DFT results

AgSb2F12 (P-1) | r2SCAN+rVV10 | shear modulus G: 10.5 GPa | Young's modulus E: 27.6 GPa | Poisson ratio: 0.31 | ρ: 4.69 g cm⁻³ | bulk modulus −V(∂P/∂V): 23.4 GPa | A^U: 2.1
CaBiTaO6 (P-31c) | r2SCAN | shear modulus G: 45.2 GPa | Young's modulus E: 118 GPa | Poisson ratio: 0.30 | ρ: 6.89 g cm⁻³ | bulk modulus −V(∂P/∂V): 86.1 GPa | A^U: 0.80
Co3InB (Pm-3m, cubic) | r2SCAN | R at λ = 450 nm: 39 % | R at λ = 550 nm: 51 % | R at λ = 633 nm: 54 % | R at λ = 650 nm: 55 %
Ca2PtSi2 (C2/m, monoclinic) | r2SCAN | formation energy from the elements: -0.8 eV per atom